DFT results

- Pd2Fe7 [P-31m]: LAK net moment 2.35 μB per atom
- Al4CuNiRh6 [I4/mmm, no. 139], -0.75% (100) biaxial strain: DFT (PBEsol) net moment 0.14 μB per atom
- MoS2Se2V [P3m1, no. 156], P = 1 GPa: PBEsol+SOC net moment 0.12 μB per atom
- MnNaSe2 [I-4m2, no. 119]: DFT (PBEsol) net moment 1.00 μB per atom
- ZrCo3B [Pm-3m], on the lattice of ZrRh3B: PBEsol+SOC net moment 0.00 μB per atom
- Cd2Fe3Si [R-3m, no. 166]: rSCAN net moment 1.24 μB per atom
- ReSSe3Ti [P3m1, no. 156]: SCAN net moment 0.11 μB per atom
- antiperovskite Co3CuN: HSE12 net moment 1.13 μB per atom
- AlFe8 [I4/mmm, no. 139]: mBEEF net moment 2.26 μB per atom
- MoMn2Al [Fm-3m], -1.5% biaxial strain in the (001) plane: PBEsol+SOC net moment 0.26 μB per atom
- FeGaPb [F-43m]: rSCAN (remark: not the ground state) net moment 0.80 μB per atom
- S4VZr [Cm, no. 8], keeping the ZrMoS4 lattice: r²SCAN+D3(BJ) net moment 0.18 μB per atom
- ClF5TiZr [I4mm, no. 107]: SOGGA (remark: not the ground state) net moment 0.25 μB per atom
- CoPd2Pt2 [I4mm, no. 107]: rev-vdW-DF2 net moment 0.58 μB per atom
- χ-Co3W: optB88-vdW net moment 0.22 μB per atom
- AlBa2O6Ru [Fm-3m, no. 225], +1.5% shear, axes [110] and [001]: HSE12 (remark: not the ground state) net moment 0.30 μB per atom
- DyMn2Si2 [I4/mmm, no. 139]: DFT (PBEsol) net moment 1.64 μB per atom [measured: saturation moment per atom = 1.31 μB (ThCr2Si2 type, powder, 4.2 K, at 20 kOe, Faraday method)]
- Cu2MnSeSnTe3 [Cm, no. 8]: HSEsol net moment 0.62 μB per atom
- MnNiPtAl [F-43m]: r2SCAN meta-GGA net moment 1.18 μB per atom
- CrCdAlF6 [P312]: TASK net moment 0.33 μB per atom
- FePdPtTa [I-4m2, no. 119], +2% (001) biaxial strain: MS1 net moment 0.49 μB per atom
- BaFeAsO6 [P312], on the lattice of BaRuAsO6: HSE06 hybrid DFT net moment 0.33 μB per atom
- CrGe [P213], +1% biaxial strain in the (001) plane: rev-vdW-DF2 net moment 0.50 μB per atom
- AlCoRu [Cmcm, no. 63], -1.6% (001) biaxial strain: PBEsol+SOC net moment 0.64 μB per atom